- Tl₂SiF₆ (Fm-3m): r²SCAN+rVV10 modulus of rigidity (G) 7 GPa, modulus of elasticity 18 GPa
- Bi₃Ag₂Pd (P6₃/mcm): r²SCAN modulus of rigidity (G) 12 GPa, modulus of elasticity 34 GPa
- LiBC (P-6m2): GGA-PBE modulus of rigidity (G) 121 GPa, modulus of elasticity 286 GPa
- V₂Rb₄O₇ (C2/m): r²SCAN+rVV10 modulus of rigidity (G) 19 GPa, modulus of elasticity 48 GPa
- Cu₃Lu (Cmcm), spin-restricted: GGA-PBE modulus of rigidity (G) 32 GPa, modulus of elasticity 87 GPa
- LiSbF₆ (R-3): r²SCAN modulus of rigidity (G) 20.2 GPa, modulus of elasticity 44 GPa
- Pt2RhSi (C2/m): r²SCAN modulus of rigidity (G) 70 GPa, modulus of elasticity 191 GPa
- Tl₃ZrLu₄ (I4/mcm): r²SCAN modulus of rigidity (G) 36 GPa, modulus of elasticity 93 GPa
- SnTlF₃ (Pc): r²SCAN+rVV10 modulus of rigidity (G) 5.4 GPa
- Al₂MgO₄ spinel (Fd-3m): r²SCAN modulus of rigidity (G) 106.9 GPa, modulus of elasticity 272 GPa [measured: shear modulus 108.5 GPa (spinel, 298 K, isotropic average), Young's modulus 238 GPa (spinel, ceramic, 298 K)]
- rock-salt MgS (Fm-3m): r²SCAN modulus of rigidity (G) 57.5 GPa, modulus of elasticity 139 GPa
- Cd₃Sc (P6₃/mmc): r²SCAN modulus of rigidity (G) 28 GPa, modulus of elasticity 75 GPa
- Ga₃CuCo (P4mm): r²SCAN modulus of rigidity (G) 54 GPa, modulus of elasticity 142 GPa
- Y3Pt2HgIn3 (P-62m): r²SCAN modulus of rigidity (G) 41 GPa, modulus of elasticity 108 GPa
- Ag₈Mg₄Gd₃ (Fm-3m): r²SCAN modulus of rigidity (G) 24 GPa, modulus of elasticity 64 GPa
- WNaN₂ (P6₃/mmc): r²SCAN modulus of rigidity (G) 96 GPa, modulus of elasticity 243 GPa
- SrTlF₃ (R3c): r²SCAN+rVV10 modulus of rigidity (G) 11 GPa, modulus of elasticity 31 GPa
- NiMo₂B₂ (Immm): r²SCAN modulus of rigidity (G) 195.4 GPa, modulus of elasticity 486 GPa
- MoMgLi₆O₆F₂ (Immm): r²SCAN modulus of rigidity (G) 69 GPa, modulus of elasticity 169 GPa
- CoWB (Pnma): r²SCAN modulus of rigidity (G) 214.5 GPa, modulus of elasticity 536 GPa
- Tl2AgGaF6 (R-3): r²SCAN+rVV10 modulus of rigidity (G) 7 GPa, modulus of elasticity 21 GPa
- Mo₂NbB₆ (P6/mmm): r²SCAN modulus of rigidity (G) 173.6 GPa, modulus of elasticity 438 GPa
- SnNa₄S₄ (P-42₁c): r²SCAN modulus of rigidity (G) 12 GPa, modulus of elasticity 31 GPa
- D019 Ir₃W: r²SCAN modulus of rigidity (G) 209 GPa, modulus of elasticity 531 GPa